DFT results

Q: What does r2SCAN+U give for triclinic LuV2O6 (lutetium vanadium oxide) (space group P-1)?
A: The calculated band gap is 1.25 eV.

Task: estimate the HSE06 result for Cs2SiSe2S (space group C2/m).
Answer: calculated band gap 3.61 eV

Q: What does HSE06 give for hexagonal Bi3(TeO6)(BO3) (space group P6_3)?
A: The calculated band gap is 4.12 eV.

Measurements on ZnS (P63mc) find a band gap of 3.91 eV (2H, 2 K, gap at Gamma).
Q: What does G0W0 with spin-orbit coupling give for hexagonal zinc monosulfide?
A: The calculated band gap is 3.75 eV.

Q: What does HSE06 give for triclinic Zn6VO4(PO4)3 (space group P1)?
A: The calculated band gap is 4.87 eV.

In the lab, RbCaF3 (Pm-3m) shows a band gap of 10.8 eV (perovskite, impurity luminescence excitation spectrum).
Task: estimate the HSE06 result for cubic rubidium calcium trifluoride.
Answer: calculated band gap 8.69 eV

Task: estimate the r²SCAN result for tetragonal PbTe2 (lead telluride) (space group I4/mcm).
Answer: calculated band gap 0.00 eV

Q: What does HSE06 give for orthorhombic Cu2HgIn2S5 (copper mercury indium sulfide) (space group C222_1)?
A: The calculated band gap is 1.05 eV.